Computed values

When a sheet of MgBi2Se4 (on the lattice of MgIn2Se4) is calculated with r²SCAN, the electron affinity (EA) is 4.51 eV.

We ran rSCAN on a sheet of GeSb2Te4 (-0.5% uniaxial strain in its plane, at right angles to a shortest lattice vector) (remark: doubtful) and found that its electron affinity (EA) is 4.22 eV.

We ran HSE06@PBE on a 2D sheet of SrBiSe$_2$F and found that its electron affinity (EA) is 4.34 eV.

We ran MS2 on a sheet of HfS2 (+3% biaxial strain in its plane) and found that its electron affinity (EA) is 4.98 eV.

When a sheet of FeOCl is calculated with PBE+U (remark: not the ground state; doubtful), the electron affinity (EA) is 5.69 eV.

When a sheet of Ti3SeS5 (on the lattice of Hf3SeS5) is calculated with MS2 (remark: doubtful), the electron affinity (EA) is 5.56 eV.

We ran rSCAN on a 2D sheet of gallium telluride (GaTe) (in-plane strain: +2%, biaxial) and found that its electron affinity (EA) is 3.84 eV.

When a sheet of Bi3SbSe6 (-1% uniaxial strain in its plane, at right angles to a shortest lattice vector) is calculated with rSCAN (remark: doubtful), the electron affinity (EA) is 4.96 eV.

When a free-standing 2D crystal of ordered GeS0.25Se0.25Te0.5 (in-plane strain: +1%, biaxial) is calculated with GGA-PBE (remark: doubtful), the electron affinity (EA) is 3.90 eV.

We ran HSE06@PBE on a 2D sheet of BiSbTe$_3$ (remark: doubtful) and found that its electron affinity (EA) is 4.11 eV.

We ran GGA-PBE on a 2D sheet of nickel bromide (NiBr$_2$) and found that its electron affinity (EA) is 5.17 eV.

We ran GGA-PBE on a 2D sheet of gallium nitride (GaN) and found that its electron affinity (EA) is 3.14 eV.

When a 2D sheet of Sb$_2$SeTe$_2$ (in-plane strain: -1.5%, biaxial) is calculated with GGA-PBEsol (remark: doubtful), the electron affinity (EA) is 3.93 eV.

We ran HSE06@PBE on a sheet of WMoO6 (+1.6% biaxial strain in its plane) (remark: doubtful) and found that its electron affinity (EA) is 6.23 eV.

We ran LDA on a sheet of Y2Se2Te and found that its electron affinity (EA) is 5.05 eV.

When a 2D sheet of magnesium iodide (MgI$_2$) is calculated with GGA-PBE, the electron affinity (EA) is 2.61 eV.